When a C atom (bonded to 2 C and N) of intact adsorbed aniline on hydroxylated anatase TiO₂(001) at a terminal OH coverage of 4.7 nm⁻² (coverage 0.78 per nm²) is calculated with r2SCAN+rVV10 (remark: the real surface's full reconstruction is left out), the bond length C-C is 1.39 Å, the bond length C-N is 1.43 Å and the height above the adsorbate-free surface's top heavy atom is 1.3 Å.